formula	system	method	remark	result
amorphous InGaZnO4 with a low mass density of 4.75 g cm⁻³	O atom (bonded to 1 In, 1 Ga and 1 Zn; 3.50 Å from the defect) at an O vacancy (charge 0; the missing O was bonded to 2 In, 1 Ga and 1 Zn; nearest metals Zn at 1.8 Å, Ga at 1.9 Å, In at 2.6 Å, In at 2.6 Å and Ga at 3.3 Å)	r2SCAN	such values missed their lab check; a learned potential made the glass	C_Q (e²qQ/h) of ¹⁷O 4.30 MHz; asymmetry parameter η of the electric field gradient tensor 0.75
amorphous InGaZnO_x (In/Ga/Zn molar ratio 2/1/1)	O atom (bonded to 1 In, 1 Ga and 1 Zn; 3.57 Å from the defect) at interstitial H (charge -1; as H on metal; nearest metals In at 1.7 Å, In at 2.1 Å, Zn at 2.5 Å, In at 3.2 Å and In at 3.4 Å)	LAK on r2SCAN geometries	such values missed their lab check; a learned potential made the glass; usually not the lowest form at this charge; includes a lasting rearrangement of the glass	C_Q (e²qQ/h) of ¹⁷O 4.40 MHz
amorphous ternary oxide containing indium and zinc in a mole ratio of 1 to 1	O atom (neighbours Zn at 2.05 Å (which has 4 O), Zn at 2.07 Å (4 O), In at 2.26 Å (6 O), In at 2.37 Å (6 O); 3.35 Å from the defect) at an O vacancy holding one H (charge -1; as H on metal; the missing O was bonded to 4 In; nearest metals In at 1.9 Å, In at 2.1 Å, In at 2.3 Å, In at 2.6 Å and Zn at 3.1 Å)	r2SCAN	such values missed their lab check; a learned potential made the glass; it may ionize in a larger cell; metals trap two of the electrons, and in HSE06 such forms are almost never as stable as charge +1	C_Q (e²qQ/h) of ¹⁷O 3.00 MHz; asymmetry parameter η of the electric field gradient tensor 0.63
amorphous InGaZnO_x (In/Ga/Zn molar ratio 1/3/6)	O atom (bonded to 4 Zn at 1.94 to 2.02 Å), no defects, quench #4	HSE06 on r2SCAN geometries	such values missed their lab check; a learned potential made the glass	C_Q (e²qQ/h) of ¹⁷O -2.23 MHz
amorphous InGaZnO_x (In/Ga/Zn molar ratio 10/1/1)	O atom (bonded to 2 In and 1 Ga; 3.21 Å from the defect) at interstitial H (charge +1; as a hydroxyl; nearest metals In at 2.6 Å, In at 2.7 Å, In at 2.8 Å, Ga at 3.0 Å and In at 3.2 Å)	LAK on r2SCAN geometries	such values missed their lab check; a learned potential made the glass	C_Q (e²qQ/h) of ¹⁷O 4.61 MHz
amorphous InGaZnO_x (In/Ga/Zn molar ratio 2/1/2)	O atom (bonded to 3 In and 1 Ga; 3.99 Å from the defect) at an O vacancy holding one H (charge +1; as H on metal; the missing O was bonded to 3 In and 1 Ga; nearest metals Ga at 1.9 Å, In at 2.2 Å, In at 2.4 Å, In at 2.5 Å and Ga at 3.4 Å)	LAK on r2SCAN geometries	such values missed their lab check; a learned potential made the glass	C_Q (e²qQ/h) of ¹⁷O -4.29 MHz
amorphous InGaZnO_x (In/Ga/Zn molar ratio 2/1/3)	O atom (bonded to 1 In, 1 Ga and 2 Zn; 3.53 Å from the defect) at an O vacancy (charge 0; the missing O was bonded to 1 In, 1 Ga and 2 Zn; nearest metals Zn at 1.7 Å, In at 1.7 Å, Ga at 2.0 Å, Zn at 2.4 Å and Zn at 3.5 Å)	LAK on r2SCAN geometries	such values missed their lab check; a learned potential made the glass; it may ionize in a larger cell; includes a lasting rearrangement of the glass	C_Q (e²qQ/h) of ¹⁷O 3.24 MHz
amorphous In-Ga oxide (In:Ga = 3:1)	O atom (bonded to 2 In and 2 Ga; 3.09 Å from the defect) at an O vacancy holding one H (charge +1; as H on metal; the missing O was bonded to 3 In and 1 Ga; nearest metals Ga at 1.7 Å, In at 2.2 Å, In at 2.5 Å, Ga at 3.3 Å and In at 3.4 Å)	LAK on r2SCAN geometries	such values missed their lab check; a learned potential made the glass; the sign means little, as η is near 1	C_Q (e²qQ/h) of ¹⁷O -2.78 MHz